First-principles data

trigonal Ge11Sn in P3m1, trigonal by DFT-PBE → frequency of the lowest Γ-point optical mode (negative values denote imaginary frequencies) 34.24 cm-1
cubic AlN in F-43m, cubic, -1.6% (110) biaxial strain by DFT-PBE → frequency of the lowest Γ-point optical mode (negative values denote imaginary frequencies) 652.5 cm-1, orientationally averaged electronic relative permittivity ε_r,∞ 4.577, n_avg (long-wavelength limit, mean over directions) 2.139 [lab value: unstrained AlN (P63mc): refractive index 2.15 (infrared); unstrained AlN (zinc blende, F-43m): electronic permittivity 4.2]